Computed values

isolated neutral P–Os diatomic system, lowest electronic state found by scalar-relativistic r2SCAN → HOMO level at 0.6 Å separation -5.42 eV, HOMO level at 0.7 Å separation -5.64 eV, HOMO level at 0.8 Å separation -5.29 eV, HOMO level at 0.9 Å separation -4.35 eV, HOMO level at 1 Å separation -3.73 eV, HOMO level at 1.1 Å separation -4.14 eV
an isolated pair of neutral Ge and Hf atoms, lowest electronic state found by scalar-relativistic r2SCAN → HOMO level at 1.4 Å separation -4.41 eV, HOMO level at 1.5 Å separation -4.45 eV, HOMO level at 1.6 Å separation -4.53 eV, HOMO level at 1.8 Å separation -4.75 eV, HOMO level at 2 Å separation -4.90 eV, HOMO level at 2.2 Å separation -4.68 eV
isolated neutral Y–La diatomic system, lowest electronic state found by scalar-relativistic r2SCAN → HOMO level at 2.4 Å separation -2.93 eV
isolated neutral Y–Au diatomic system, lowest electronic state found by scalar-relativistic r2SCAN → HOMO level at 0.8 Å separation -3.91 eV, HOMO level at 0.9 Å separation -3.71 eV, HOMO level at 1 Å separation -3.66 eV, HOMO level at 1.1 Å separation -3.62 eV, HOMO level at 1.2 Å separation -3.55 eV, HOMO level at 1.3 Å separation -3.44 eV
isolated neutral Br–La diatomic system, lowest electronic state found by scalar-relativistic r2SCAN → HOMO level at 1.3 Å separation -2.21 eV, HOMO level at 1.4 Å separation -2.69 eV, HOMO level at 1.5 Å separation -2.85 eV, HOMO level at 1.6 Å separation -2.92 eV, HOMO level at 1.8 Å separation -2.58 eV, HOMO level at 2 Å separation -2.60 eV
isolated neutral Pt–Bi diatomic system, lowest electronic state found by scalar-relativistic r2SCAN → HOMO level at 1.6 Å separation -4.43 eV, HOMO level at 1.8 Å separation -4.31 eV, HOMO level at 2 Å separation -4.40 eV, HOMO level at 2.2 Å separation -4.57 eV, HOMO level at 2.4 Å separation -4.76 eV
isolated neutral N–Ti diatomic system, lowest electronic state found by scalar-relativistic r2SCAN → HOMO level at 1.4 Å separation -4.19 eV